Calculated properties

crystal; case; theory; remark; result
InGaZnO4 in a low-density amorphous state at 5.24 g/cm³; "O atom (bonded to 1 In, 1 Ga and 1 Zn; to 1 In, 1 Ga and 2 Zn without the defect; 2.56 Å from the defect) at an O vacancy holding two H (charge +2; as one H on metal and a hydroxyl; the missing O was bonded to 2 Ga and 2 Zn; nearest metals Ga at 1.8 Å, Ga at 1.9 Å, Zn at 2.6 Å, Zn at 3.4 Å and Zn at 3.6 Å)"; r²SCAN; "not checked against measurements; a learned potential made the glass; includes a lasting rearrangement of the glass; without the cell's charged background, about 0.2 eV higher per unit of positive charge; with the core hole its sign may differ"; "initial-state O 1s binding energy relative to the average for oxygen in the defect-free film -0.39 eV; O 1s binding energy shift in the initial-state approximation, relative to the same atom without the defect -0.29 eV"
α-cristobalite SiO2 (101) with silanol number αOH = 4.9 nm⁻² (single silanols); "O atom (in C4H10AlO4; bonded to O and C; accepting an H bond from O) of the adsorbed product of the step O-AlMe(OiPr)* + O3 → O-Al(OiPr)(CH2-OOOH)* (earlier: AlMe2(OiPr) monomer binds at O-H and loses Me as CH4), 0.61 nm⁻² coverage"; HSE06 ΔSCF on r2SCAN+rVV10 geometries; "its lab check passed, but had no case like this; the product may have lower forms"; "O 1s binding energy (referenced to the vacuum level of the adsorbate-free surface, calibrated to one measured line) 540.05 eV; EB(O 1s) − EB(substrate O 1s) 2.10 eV"